1. Gd7ScMo6O30 in R-3, #148: r2SCAN+U density 6.79 g/cm³, energy above competing phases 37 meV/atom
2. K2HfSi3O9·H2O in P212121, #19: DFT-r2SCAN volume 13.6 Å³/atom
3. Pt3HfS8 in P-3m1, #164: DFT-HSE06 calculated least direct gap 1.76 eV, calculated band gap with spin-orbit coupling 1.61 eV
4. MgAl3SiP5 in C2221, #20, (011) slab: r2SCAN+rVV10 surface energy 1.10 J/m2
5. RbKMgCl4 in Pnma, temperature: 300: Boltzmann equation in r2SCAN mean width of the phonons, as a share of their frequency, at 300 K by the Boltzmann equation in r2SCAN 7.10 %
6. RbTaS2 in P63/mmc, #194: r2SCAN+rVV10 volume 20.6 Å³/atom
7. Be2GeSiN4 in I-4, #82: DFT-HSE06 lattice thermal conductivity in its best direction at 300 K by the Boltzmann equation in HSE06 112.39 W/(m K)
8. Mg17HgSi9 in P31m, #157: DFT-r2SCAN shear modulus 49 GPa, Young's modulus 115 GPa